- CaPd5In2 (space group I4/mmm): r2SCAN Im ε_inter at ħω = 0.5 eV 58, Im ε_inter at ħω = 0.75 eV 40, Im ε_inter at ħω = 1 eV 26, Im ε_inter at ħω = 1.25 eV 21, Im ε_inter at ħω = 1.5 eV 18, Im ε_inter at ħω = 2 eV 14
- TaNb2In (space group Cmmm): r2SCAN tantalum electric field gradient (V_zz) -6.04 ×10²¹ V/m², η_Q(Ta) 0.04, unsigned quadrupole coupling constant (QCC) of Ta 463 MHz, highest Ta NQR frequency 99.2 MHz, niobium electric field gradient (V_zz) -4.92 ×10²¹ V/m², η_Q(Nb) 0.70